When an O atom (bonded to 3 Ga at 1.85 to 2.16 Å) in amorphous In-Ga-Zn-O (In:Ga:Zn = 1:4:1) (quenched, defect-free, sample ID 5) is calculated with r2SCAN with semicore states (remark: such values missed their lab check; a learned potential made the glass), the oxygen-17 quadrupolar coupling C_Q is -6.06 MHz.
When an O atom (bonded to 3 In and 1 Ga at 1.97 to 2.41 Å) in a-In-Ga-O (cation ratio In:Ga = 2:1) (quenched, defect-free, sample ID 8) is calculated with LAK on r2SCAN geometries (remark: such values missed their lab check; a learned potential made the glass), the oxygen-17 quadrupolar coupling C_Q is -2.72 MHz.
When an O atom (bonded to 5 Zn; 3.15 Å from the defect) at an O vacancy with one H 2.1 Å away (charge -1; as H on metal; the missing O was bonded to 1 Ga and 2 Zn; the metals nearest to the vacant site are Ga at 1.4 Å, Zn at 1.7 Å, Zn at 1.7 Å, Zn at 2.9 Å and Ga at 3.2 Å) in a-Ga-Zn-O (cation ratio Ga:Zn = 1:5) is calculated with HSE06 on r2SCAN geometries (remark: such values missed their lab check; a learned potential made the glass; metals trap two of the electrons, and in HSE06 such forms are almost never as stable as charge +1), the oxygen-17 quadrupolar coupling C_Q is -1.10 MHz.
When an O atom (bonded to 1 Ga and 3 Zn; 3.95 Å from the defect) at interstitial H (charge +1; as a hydroxyl; nearest metals Zn at 2.3 Å, Zn at 2.4 Å, Ga at 2.6 Å, Zn at 2.7 Å and Zn at 3.1 Å) in a-Ga-Zn-O (cation ratio Ga:Zn = 1:2) is calculated with HSE06 on r2SCAN geometries (remark: such values missed their lab check; a learned potential made the glass; includes a lasting rearrangement of the glass; the sign means little, as η is near 1), the oxygen-17 quadrupolar coupling C_Q is -2.65 MHz.
We ran HSE06 on r2SCAN geometries on an O atom (bonded to 2 In and 1 Ga; 3.57 Å from the defect) at interstitial H (charge +1; as a hydroxyl; nearest metals In at 2.5 Å, In at 2.5 Å, In at 2.7 Å, Zn at 3.0 Å and In at 3.3 Å) in amorphous In-Ga-Zn oxide (In:Ga:Zn = 2:1:2) (remark: such values missed their lab check; a learned potential made the glass) and found that its oxygen-17 quadrupolar coupling C_Q is 5.07 MHz.
We ran r2SCAN with semicore states on an O atom (bonded to 4 In at 2.14 to 2.28 Å) in amorphous In-Ga-Zn oxide (In:Ga:Zn = 10:1:1) (defect-free, quenched sample 6) (remark: such values missed their lab check; a learned potential made the glass) and found that its oxygen-17 quadrupolar coupling C_Q is 3.50 MHz.
We ran DFT (r2SCAN) on an O atom (bonded to 3 In and 1 Zn; 3.87 Å from the defect) at interstitial H (charge +1; as a hydroxyl; nearest metals Zn at 2.4 Å, In at 2.5 Å, In at 2.6 Å, In at 2.7 Å and In at 3.0 Å) in amorphous In-Ga-Zn-O (In:Ga:Zn = 5:1:6) (remark: such values missed their lab check; a learned potential made the glass; the structure isn't a minimum in HSE06) and found that its oxygen-17 quadrupolar coupling C_Q is 3.10 MHz and its asymmetry parameter η of the electric field gradient tensor is 0.38.
We ran LAK on r2SCAN geometries on an O atom (bonded to 3 Ga; 3.09 Å from the defect) at interstitial H (charge -1; as a hydroxyl; nearest metals Ga at 2.4 Å, Ga at 2.5 Å, Ga at 2.6 Å, Ga at 2.6 Å and Ga at 2.9 Å) in amorphous Ga2O3 (remark: such values missed their lab check; a learned potential made the glass; metals trap two of the electrons; includes a lasting rearrangement of the glass) and found that its oxygen-17 quadrupolar coupling C_Q is 4.14 MHz.
When an O atom (bonded to 1 Ga and 2 Zn; 3.39 Å from the defect) at interstitial H (charge +1; as a hydroxyl; nearest metals Ga at 2.4 Å, Zn at 2.6 Å, Ga at 3.2 Å, Zn at 3.4 Å and Zn at 3.6 Å) in a-Ga-Zn-O (cation ratio Ga:Zn = 1:1) is calculated with DFT (r2SCAN) (remark: such values missed their lab check; a learned potential made the glass; includes a lasting rearrangement of the glass), the oxygen-17 quadrupolar coupling C_Q is 3.96 MHz and the asymmetry parameter η of the electric field gradient tensor is 0.85.
We ran HSE06 on r2SCAN geometries on an O atom (bonded to 2 In and 1 Ga; 2.48 Å from the defect) at an O vacancy holding one H (charge -1; as H on metal; the missing O was bonded to 3 In and 1 Ga; nearest metals In at 1.6 Å, Ga at 1.7 Å, In at 2.4 Å, In at 2.4 Å and Ga at 3.6 Å) in a-In-Ga-O (cation ratio In:Ga = 1:1) (remark: such values missed their lab check; a learned potential made the glass; metals trap two of the electrons, and in HSE06 such forms are almost never as stable as charge +1) and found that its oxygen-17 quadrupolar coupling C_Q is 5.84 MHz.
When an O atom (neighbours In at 2.14 Å (which has 4 O), In at 2.21 Å (6 O), In at 2.27 Å (5 O), In at 2.27 Å (6 O); 2.16 Å from the defect) at an O vacancy (charge +2; the missing O was bonded to 3 In and 1 Ga; nearest metals In at 2.1 Å, In at 2.2 Å, In at 2.6 Å, Ga at 2.6 Å and In at 3.6 Å) in a-In-Ga-O (cation ratio In:Ga = 3:1) is calculated with LAK on r2SCAN geometries (remark: such values missed their lab check; a learned potential made the glass), the oxygen-17 quadrupolar coupling C_Q is 1.14 MHz and the asymmetry parameter η of the electric field gradient tensor is 0.58.
When an O atom (neighbours Ga at 1.85 Å (which has 5 O), Zn at 1.89 Å (4 O), Ga at 1.97 Å (4 O); 2.52 Å from the defect) at an O vacancy holding one H (charge +1; as H on metal; the missing O was bonded to 2 Ga and 1 Zn; nearest metals Ga at 1.6 Å, Zn at 1.9 Å, Ga at 2.1 Å, Zn at 3.4 Å and Zn at 3.7 Å) in a-Ga-Zn-O (cation ratio Ga:Zn = 2:1) is calculated with DFT (r2SCAN) (remark: such values missed their lab check; a learned potential made the glass), the oxygen-17 quadrupolar coupling C_Q is 4.87 MHz and the asymmetry parameter η of the electric field gradient tensor is 0.59.
When an O atom (neighbours Ga at 1.86 Å (which has 4 O), Ga at 1.92 Å (5 O), In at 2.03 Å (5 O); 2.39 Å from the defect) at interstitial H (charge -1; as H on metal; nearest metals Ga at 1.6 Å, Ga at 2.1 Å, In at 2.9 Å, Ga at 3.0 Å and Ga at 3.0 Å) in a-In-Ga-O (cation ratio In:Ga = 1:5) is calculated with DFT (r2SCAN) (remark: such values missed their lab check; a learned potential made the glass; usually not the lowest form at this charge), the oxygen-17 quadrupolar coupling C_Q is 6.78 MHz and the asymmetry parameter η of the electric field gradient tensor is 0.34.
We ran r2SCAN with semicore states on an O atom (bonded to 2 In and 1 Ga at 1.80 to 2.31 Å) in amorphous In-Ga-Zn-O (In:Ga:Zn = 4:1:1) (quenched, defect-free, sample ID 6) (remark: such values missed their lab check; a learned potential made the glass) and found that its oxygen-17 quadrupolar coupling C_Q is 2.08 MHz.
When an O atom (bonded to 2 In and 1 Zn at 1.98 to 2.11 Å) in amorphous In-Ga-Zn-O (In:Ga:Zn = 2:3:1) (quenched, defect-free, sample ID 8) is calculated with LAK on r2SCAN geometries (remark: such values missed their lab check; a learned potential made the glass; the sign means little, as η is near 1), the oxygen-17 quadrupolar coupling C_Q is 4.78 MHz.
When an O atom (bonded to 3 Ga at 1.87 to 1.92 Å) in a-Ga-Zn-O (cation ratio Ga:Zn = 5:1) (quenched, defect-free, sample ID 6) is calculated with r2SCAN with semicore states (remark: such values missed their lab check; a learned potential made the glass), the oxygen-17 quadrupolar coupling C_Q is 6.18 MHz.